Simulation summary

Compound	Symmetry	Case	Functional	Remark	Result	expt.
trigonal Ba3SrNb2O9	P-3m1, trigonal	-	hybrid DFT (HSE06)	-	calculated Eg^dir 4.510 eV	-
rhombohedral Mg3Hg4STe6	R3m, rhombohedral	-	hybrid DFT (HSE06)	-	calculated Eg^dir 0.877 eV	-
TlInCdGeSe4	I222	-	hybrid DFT (HSE06)	-	calculated Eg^dir 0.788 eV	-
tetragonal BaCu2O2	I41/amd, tetragonal	-	hybrid DFT (HSE06)	-	calculated Eg^dir 2.680 eV	-
rhombohedral Hg3ZnSTe3	R3m, rhombohedral	sheared by +5.4% between the [11-20] and [0001] axes	r2SCANh	doubtful: the cell may not be fully relaxed	calculated Eg^dir 0.583 eV	-
tetragonal Li2BeSnSe4	I-4, tetragonal	pressurized to 0.5 GPa	hybrid DFT (HSE06)	-	calculated Eg^dir 2.912 eV; directionally averaged hole effective mass (harmonic mean) 0.534 mₑ	-
monoclinic Bi2Sb2STe5	P2/m, monoclinic	biaxial ε∥ = +1.5%, (001) plane	r2SCAN+D3(BJ)	-	calculated Eg^dir 0.280 eV	-
triclinic C8H9NS	P-1, triclinic	-	r2SCAN+rVV10	-	calculated Eg^dir 2.602 eV	-
rhombohedral La2PbI2	R-3m, rhombohedral	biaxial ε∥ = -0.5%, (001) plane	GW (G0W0@r2SCAN)	-	calculated Eg^dir 0.843 eV; median optical excitation energy 2.301 eV	-
tetragonal WO3 (tungsten trioxide)	P-421m, tetragonal	ε = -2.4% along [001], all other strain components zero	hybrid DFT (HSE06)	-	calculated Eg^dir 2.671 eV	unstrained WO3 (P21/c): smallest direct gap 3.5 eV (direct optical gap, photoelectrochemical)
hexagonal Sb2O3 (antimony trioxide)	P63mc, hexagonal	pressurized to 12 GPa	hybrid DFT (HSE06)	-	calculated Eg^dir 1.456 eV; median optical excitation energy 5.802 eV	Sb2O3 (orthorhombic, Pccn) at ambient pressure: optical gap 3.3 eV
trigonal Al3Ga3Sb4As2	P3m1, trigonal	-	hybrid DFT (HSE06)	-	calculated Eg^dir 0.429 eV	-
wurtzite lithium bromide	P63mc, hexagonal	pressurized to 4.5 GPa	HSE06@PBE	-	calculated Eg^dir 6.476 eV	LiBr (NaCl structure, Fm-3m) at ambient pressure: band gap 7.95 eV
hexagonal WMoS4	P-6m2, hexagonal	-	DFT (LDA)	-	calculated Eg^dir 1.610 eV	Mo0.5W0.5S2 (alloy, P63/mmc): smallest direct gap 1.86 eV (300 K, A exciton transition energy, exciton binding not added)
Fe4Si3Ge3	C222	+1.5% uniaxial strain along [001]	DFT-PBEsol	-	calculated Eg^dir 0.154 eV	-
tetragonal InGa2AlAs4	I-4, tetragonal	-	hybrid DFT (HSE06)	-	calculated Eg^dir 1.499 eV; Hill shear modulus 41.65 GPa; isotropic Young's modulus in the Voigt–Reuss–Hill (VRH) scheme 105.5 GPa; C11 116.0 GPa; C12 58.25 GPa; C13 55.29 GPa	-